First-principles data

Calculations on tetragonal RbBa4Sb3O (space group I4/mcm, tetragonal) with r2SCAN+rVV10 yield a root-mean-square displacement of rubidium along the c axis at 298 K of 0.212 Å, a square root of the mean-square displacement (MSD) of Rb along an axis normal to c at 298 K of 0.124 Å, a root-mean-square displacement of barium along the c axis at 298 K of 0.112 Å, a square root of the mean-square displacement (MSD) of Ba along an axis normal to c at 298 K of 0.119 Å, a root-mean-square displacement of antimony along the c axis at 298 K of 0.119 Å and a square root of the mean-square displacement (MSD) of Sb along an axis normal to c at 298 K of 0.113 Å.
With r2SCAN, we obtain for Ba7Ag(BO3)6 (space group P-1) a u_rms(Ag) along a at 298 K of 0.081 Å, an rms vibrational amplitude of Ag in the b direction at 298 K of 0.081 Å, a root-mean-square displacement of silver along the c axis at 298 K of 0.093 Å, a u_rms(Ba) along a at 298 K of 0.108 Å, an rms vibrational amplitude of Ba in the b direction at 298 K of 0.109 Å and a root-mean-square displacement of barium along the c axis at 298 K of 0.109 Å.
Calculations on monoclinic BiMgO(PO4) (space group P2_1/c, monoclinic) with r2SCAN yield a u_rms(Bi) along a at 298 K of 0.078 Å, an rms vibrational amplitude of Bi in the b direction at 298 K of 0.072 Å, a root-mean-square displacement of bismuth along the c axis at 298 K of 0.077 Å, a u_rms(Mg) along a at 298 K of 0.075 Å, an rms vibrational amplitude of Mg in the b direction at 298 K of 0.080 Å and a root-mean-square displacement of magnesium along the c axis at 298 K of 0.082 Å.
With r2SCAN, we obtain for monoclinic Ca3Ga2N4 (space group C2/c, monoclinic) a u_rms(N) along a at 298 K of 0.075 Å, an rms vibrational amplitude of N in the b direction at 298 K of 0.072 Å and a root-mean-square displacement of nitrogen along the c axis at 298 K of 0.083 Å.
With r2SCAN, we obtain for monoclinic BaCuInF7 (space group C2/c, monoclinic) a u_rms(Ba) along a at 298 K of 0.100 Å, an rms vibrational amplitude of Ba in the b direction at 298 K of 0.101 Å, a root-mean-square displacement of barium along the c axis at 298 K of 0.107 Å, a u_rms(Cu) along a at 298 K of 0.089 Å, an rms vibrational amplitude of Cu in the b direction at 298 K of 0.089 Å and a root-mean-square displacement of copper along the c axis at 298 K of 0.103 Å.
Calculations on monoclinic LaAlSe2 (space group Pm, monoclinic) with r2SCAN yield a u_rms(Se) along a at 298 K of 0.094 Å, an rms vibrational amplitude of Se in the b direction at 298 K of 0.090 Å and a root-mean-square displacement of selenium along the c axis at 298 K of 0.085 Å.
With r2SCAN, we obtain for tetragonal ScSnTaO6 (space group P4_2nm, tetragonal) a root-mean-square displacement of oxygen along the c axis at 298 K of 0.067 Å and a square root of the mean-square displacement (MSD) of O along an axis normal to c at 298 K of 0.077 Å.
With r2SCAN, we obtain for ScCoSi (space group Pnma) a u_rms(Sc) along a at 298 K of 0.070 Å, an rms vibrational amplitude of Sc in the b direction at 298 K of 0.069 Å, a root-mean-square displacement of scandium along the c axis at 298 K of 0.072 Å, a u_rms(Co) along a at 298 K of 0.066 Å, an rms vibrational amplitude of Co in the b direction at 298 K of 0.062 Å and a root-mean-square displacement of cobalt along the c axis at 298 K of 0.066 Å.
With r2SCAN, we obtain for Rb2SeO4 (space group Pnma) a u_rms(Rb) along a at 298 K of 0.136 Å, an rms vibrational amplitude of Rb in the b direction at 298 K of 0.154 Å, a root-mean-square displacement of rubidium along the c axis at 298 K of 0.148 Å, a u_rms(Se) along a at 298 K of 0.111 Å, an rms vibrational amplitude of Se in the b direction at 298 K of 0.121 Å and a root-mean-square displacement of selenium along the c axis at 298 K of 0.113 Å.
With r2SCAN+rVV10, we obtain for Sr(OH)2·H2O (space group Pmc21) a u_rms(Sr) along a at 298 K of 0.084 Å, an rms vibrational amplitude of Sr in the b direction at 298 K of 0.103 Å, a root-mean-square displacement of strontium along the c axis at 298 K of 0.100 Å, a u_rms(O) along a at 298 K of 0.112 Å, an rms vibrational amplitude of O in the b direction at 298 K of 0.117 Å and a root-mean-square displacement of oxygen along the c axis at 298 K of 0.131 Å.
With r2SCAN+rVV10, we obtain for orthorhombic YTeO3(NO3) (space group Cmce, orthorhombic) a u_rms(Te) along a at 298 K of 0.070 Å, an rms vibrational amplitude of Te in the b direction at 298 K of 0.089 Å, a root-mean-square displacement of tellurium along the c axis at 298 K of 0.089 Å, a u_rms(O) along a at 298 K of 0.169 Å, an rms vibrational amplitude of O in the b direction at 298 K of 0.124 Å and a root-mean-square displacement of oxygen along the c axis at 298 K of 0.112 Å.
Calculations on moganite-type aluminum phosphate (space group P2/c, monoclinic) with r2SCAN yield a u_rms(Al) along a at 298 K of 0.084 Å, an rms vibrational amplitude of Al in the b direction at 298 K of 0.089 Å, a root-mean-square displacement of aluminum along the c axis at 298 K of 0.092 Å, a u_rms(P) along a at 298 K of 0.083 Å, an rms vibrational amplitude of P in the b direction at 298 K of 0.087 Å and a root-mean-square displacement of phosphorus along the c axis at 298 K of 0.091 Å.